Calculated properties

FeNi2 (space group I4/mmm), (1 1 0) face, 3.5-Å-thick slab by r²SCAN+rVV10 -> total magnetic moment per atom 1.6 μB/atom
Mn3Ge (space group P63/mmc), (10-11) surface, 15.0 Å film by GGA-PBEsol (remark: doubtful) -> total magnetic moment per atom 0.9 μB/atom
HfFe6Sn6 (space group P6/mmm) by r²SCAN (remark: not the ground state) -> total magnetic moment per atom 1.2 μB/atom
1T-VSe2 (space group P-3m1) by rev-vdW-DF2 -> total magnetic moment per atom 0.2 μB/atom
Mn2CoSb (space group F-43m), (1 1 0) face, 4.2-Å-thick slab by PBEsol+SOC -> total magnetic moment per atom 2.1 μB/atom
VPtPd6 (space group P4/mmm) by r²SCAN -> total magnetic moment per atom 0.0 μB/atom
TiVO3 (space group P21/m), (1 0 0) face, 9.1-Å-thick slab by HSE -> total magnetic moment per atom 0.5 μB/atom
Cs2RhF4Cl2 (space group I4/mmm), (1 0 0) face, 3.5-Å-thick slab by WC -> total magnetic moment per atom 0.1 μB/atom
Sc3RhNi2Sn3, slab model of the (10-10) surface, ~13 Å thick, indexed on the ordered crystal's axes, outermost Sc replaced by Ti by GGA-PBEsol -> total magnetic moment per atom 0.1 μB/atom
IrNi3 (space group P4/mmm) by GGA-PBEsol -> total magnetic moment per atom 0.3 μB/atom
Co5Pd2 (space group C2/m), (1 0 0) face, 8.4-Å-thick slab by PBEsol+SOC -> total magnetic moment per atom 1.4 μB/atom
PdNi4 (space group C2/m) by PBEsol+SOC -> total magnetic moment per atom 0.6 μB/atom